DFT results

MgZr2N in R3m
functional: DFT (r2SCAN)
bulk modulus: 104 GPa

Ce2Zr2O7 in Fd-3m
functional: r2SCAN+U
bulk modulus: 170 GPa

Ca2Pt3Al in R-3m
functional: DFT (r2SCAN)
bulk modulus: 125 GPa

TiNbVMo in F-43m
functional: DFT (r2SCAN)
bulk modulus: 165 GPa